First-principles data

r²SCAN on HSE06 geometries run on 4H-SiC [P63mc], C_Si–H_i center, 4H polytype, charge 0, spin 1/2, on the hexagonal site of Si, about Cs symmetry, nucleus: C with 1 H at 1.09 Å and 3 Si at 1.85 Å, 2.74 Å from the atom with the most spin (remark: in a test radical the isotropic part was over 25% off the all-electron value) finished: isotropic HFCC for ¹³C = 47.2 MHz, axial component b of the carbon-13 hyperfine tensor (A∥ = a + 2b) = 6.29 MHz